Computed values

Al2Fe3Ge (space group P-3m1, #164), on the lattice of Fe3Al2Si
functional: DFT-PBEsol
nearest-neighbor distance averaged over all atoms: 2.404 angstrom
average of the 8 shortest interatomic distances from the Ge site: 2.411 angstrom